Simulation summary

1. ordered Ge₀.₂₅Si₀.₇₅O₂ (P312, trigonal), P312 atomic arrangement with 38% mixed pairs: DFT-PBE (remark: doubtful: it includes the strain energy of another functional's geometry) ΔE vs. P3 order -0.679 meV atom⁻¹